Simulation summary

compound & system & method & result \\
\hline
first transition state in the aqueous cleavage of the Si-F bond of Si(OH)3-F by NH3 & 3 further explicit waters, etchant at 1 mol/L, associative path; at this point: Si-N forms & B3LYP-D4/C-PCM & Si-F distance (bond to the leaving group) 1.637 Å; magnitude of the imaginary frequency 80 cm-1; Si-N distance (forming bond) 2.677 Å; angle between the forming bond and the bond to the leaving group 175 degrees \\
gas-phase formation of SiClF3 and Al(CH3)2F from SiF4 and Al(CH3)2Cl via ligand exchange & - & ωB97X-D3(BJ) & Si-F distance (reacting bond in the first reactant) 1.57 Å; Si-F Mayer bond order (reacting bond in the first reactant) 1.20; Hirshfeld charge on the Si in the first reactant 0.69 e; Al-Cl distance (reacting bond in the second reactant) 2.11 Å; Al-Cl Mayer bond order (reacting bond in the second reactant) 1.14; Hirshfeld charge on the Al in the second reactant 0.58 e \\
transition state of the gas-phase ligand metathesis of TiF4 with SiH2Cl2 yielding TiHF3 and SiHCl2F & singlet path & ωB97X-D3(BJ) & Si-F distance (forming bond) 1.74 Å; Si-F Mayer bond order (forming bond) 0.74 \\
the transition state of the gas-phase ligand exchange GaF3 + Si2H6 → GaHF2 + SiH3SiH2F & singlet path & ωB97X-D3(BJ) & Si-F distance (forming bond) 1.96 Å; Si-F Mayer bond order (forming bond) 0.47 \\
the reactant complex of the gas-phase ligand exchange RuF5 + Si2H6 → RuHF4 + SiH3SiH2F & quartet & ωB97X-D3(BJ) & Si-F distance (bond that the reaction forms) 2.85 Å; Si-F Mayer bond order (bond that the reaction forms) 0.03 \\
post-reactive complex for WF6 + Si(NH2)4 → W(NH2)F5 + SiF(NH2)3 (gas phase) & singlet; second reactant: a molecular model of an amino group; surface modeled: silicon nitride & ωB97X-D3(BJ) & Si-F distance (bond that the reaction forms) 1.61 Å; Si-F Mayer bond order (bond that the reaction forms) 1.09 \\
gaseous SiFBr2 & name: dibromofluorosilyl radical & ωB97X-D3(BJ) & Si-F distance 1.595 Å; Si-Br distance (center to ligand) 2.201 Å; Br-Si-Br angle 111 degrees; Br-Si-F angle 108 degrees \\
reactant complex of the gas-phase reaction HF + Si(OH)3(Si(OH)3) → SiH(OH)3 + SiF(OH)3 & singlet; second reactant: a molecular model of an oxygen vacancy, which is an Si-Si bond; surface modeled: silica & ωB97X-D3(BJ) & Si-F distance (bond that the reaction forms) 3.54 Å; Si-F Mayer bond order (bond that the reaction forms) 0.02 \\